Ba2Al4Si3Sn (P-4m2, #115) by DFT (PBEsol) => elastic stiffness coefficient c33 111.2 GPa, elastic stiffness coefficient c44 37.00 GPa, Poisson's ratio (Voigt–Reuss–Hill average) 0.342
iron diboride (FeB2) (R-3m, #166) by vdW-DF-cx (remark: doubtful: it includes the strain energy of another functional's geometry) => heat of formation -0.22 eV atom⁻¹
BVO4 (I41/amd, #141) by DFT-LDA (remark: without LO-TO splitting) => highest optical phonon frequency at Γ 1047 1/cm
Be2CdPbSe4 (I-4, #82) by r2SCAN+rVV10+SOC => harmonic average of the effective mass of holes over crystal directions 0.494 m0
monoclinic fergusonite lutetium orthoniobate, +2% (001) biaxial strain by r2SCAN meta-GGA => lowest optical-branch frequency at the BZ center (negative for an imaginary mode) 101.9 1/cm
Nb3CrC4 (Pm-3m, #221), +1% (001) biaxial strain by LDA (VWN) => average DOS within approximately ±0.2 eV of the Fermi level 0.411 states/eV per atom, near-E_F spin polarization 9.54 %, largest local magnetic moment (spin contribution) 1.903 μB
InLaCuGa2 (I-4m2, #119) by MACE-MPA-0 (machine-learned potential) => elastic stiffness coefficient c44 43.16 GPa, Poisson's ratio (Voigt–Reuss–Hill average) 0.274, polycrystalline longitudinal elastic wave velocity v_l 4.165 km s⁻¹, S-wave velocity of the polycrystalline material 2.323 km s⁻¹, Θ_D (elastic) 279.0 K
ordered Ge0.5Si0.5C (R3m, #160), at 5 GPa by PET-OMAD-S+D3(BJ) (machine-learned potential) => V/N 11.0 Å3/atom
NiPt5Fe2 (I4/mmm) by HSE06 hybrid DFT => average DOS within approximately ±0.2 eV of the Fermi level 0.336 states/eV per atom, near-E_F spin polarization -36.41 %, largest local magnetic moment (spin contribution) 3.806 μB
RbBaSb (P63/mmc, #194) by DFT (PBEsol) => calculated E_gap 0.29 eV
BaO (P63/mmc) by r2SCAN meta-GGA => mass per unit volume 5.118 g/cm³, avg. NN distance r_NN 2.620 Å, a-axis lattice constant 4.539 Å, lattice parameter c 5.577 Å, mean distance between the barium site and the 4 closest atoms 2.662 Å [expt.: BaO (cubic, Fm-3m): density = 5.992 g/cm³ (single crystal, 298 K)]
CdAl2SeTe3 (P1, #1), +3% [010] uniaxial strain by DFT (PBEsol) (remark: without LO-TO splitting) => highest optical phonon frequency at Γ 342 1/cm
scandium sesquitelluride (Sc2Te3) (R-3c, #167) by AM05 (remark: doubtful: it includes the strain energy of another functional's geometry) => heat of formation -1.16 eV atom⁻¹
ZrSnSSe3 (P3m1, #156), at 2 GPa by r2SCAN+D3(BJ) => lowest optical-branch frequency at the BZ center (negative for an imaginary mode) 30.71 1/cm
In2TaNbO8 (P2, #3) by r2SCAN meta-GGA => heat of formation -2.57 eV atom⁻¹
Zr2PS2 (C2/m, #12) by rVV10 => average DOS within approximately ±0.4 eV of the Fermi level 0.351 states/eV per atom